Calculated properties

* AlN(0001), with three F for every four top Al atoms, surface F atom (bonded to Al; 0.1 Å below the adsorbate-free surface's top heavy atom; one of 4 alike) beside intact adsorbed BCl3, coverage 1.00 per nm²: HSE06 ΔSCF on r2SCAN+rVV10 geometries (remark: its lab check passed, but had no case like this; the slab has an unscreened polarization field; the slab's own field lowers the top's lines by roughly 0.55 eV against the substrate's; a bond of the surface opens) F 1s core ionization energy (relative to the vacuum level of the surface with no adsorbate, calibrated using one experimental peak) 690.07 eV
* amorphous InGaZnO4 capped with amorphous SiO2 (model no. 2), added F atom (bonded to 1 Ga at 1.85 Å; 4.0 Å into the amorphous InGaZnO4 from the interface) at an O vacancy with added F (charge +1; 4.0 Å into the amorphous InGaZnO4 from the interface) in a stack: PBEsol ΔSCF on HSE06 geometries (remark: atoms' shifts narrowly missed their lab check; one small model of the interface; includes a wider rearrangement of the stack; atoms move off their sites) F 1s core level to amorphous InGaZnO4 VBM energy separation (calibrated to one measured peak) 683.27 eV
* clean monoclinic HfO2(001) surface, F atom (bonded to Xe) of intact adsorbed XeF2, adsorbed at a surface density of 0.95 × 10¹⁴ per cm²: PBEsol ΔSCF on r2SCAN+rVV10 geometries (remark: its lab check passed, but had no case like this; the surface is metastable, as it has a lower form; at best metastable, as a reacted form is lower; less sure, as electrons probably drifted into a level that the hole pulls down) F 1s core ionization energy (relative to the vacuum level of the surface with no adsorbate, calibrated using one experimental peak) 690.44 eV